crystal & symmetry & theory & formation energy [eV per atom] \\
\hline
Ti$_4$MoB$_2$ & P2/m & r2SCAN & -0.50 \\